| formula | symmetry | system | method | remark | result |
|---|---|---|---|---|---|
| Mg4IrCu2 | R-3m | - | PBEsol | - | lowest zone-center optical phonon frequency (negative if imaginary) 100.0 cm^-1 |
| Zn₈Co₄Hf | #12 | neutral vacancy on the Zn sublattice (14-fold site), simulation box of 26 atoms | HSE06 | - | density of states within about 0.4 eV of the Fermi energy 0.286 states/eV per atom; electron spin polarization in an energy window around E_F 9.31 %; net magnetic moment of the simulation cell (spin only) 13.72 μ_B; largest single-site spin moment (m_max) 1.824 μ_B |
| Cu2ZnPbS4 | Pmn21 | - | PET-OMAD-S (machine-learned potential) | - | heat of formation -0.38 eV atom⁻¹ |
| PbBaCl₄ | #123 | - | v2-sregTM | - | conduction-band effective mass 0.46 m₀ |
| MgSc2Pd3 | P4/mmm | neutral Pd vacancy (next to 6 Pd and 8 Sc), 24-atom cell, from the pure elements | optB86b-vdW | doubtful: it includes the strain energy of another functional's geometry | formation energy 2.28 eV |
| ordered RbNa₀.₅Li₀.₅Te | #115 | - | MGGAC | - | theoretical band gap 3.71 eV |
| Ni₇Pd | #225 | neutral antisite Ni on the Pd sublattice, 32-atom cell, Ni-rich growth conditions | r2SCAN | - | formation energy 0.06 eV |
| Ga₂Cu₂ScY | #164 | Ti-on-Sc substitution, substituted fraction x = 1/6 | r2SCAN+SOC | doubtful: it includes the strain energy of another functional's geometry | energy of substitution 0.63 eV |